First-principles data

Formula, Symmetry, Case, Method, Lowest zone-center optical phonon frequency (negative if imaginary) [cm^-1]
cubic TiZr3O, "Pm-3m, No. 221", -, WC, 159.2
tetragonal Ni2SrAs2, "I4/mmm, No. 139", "(100) in-plane biaxial strain of +3%, no out-of-plane cell relaxation", MACE-MPA-0 (machine-learned potential), -49.64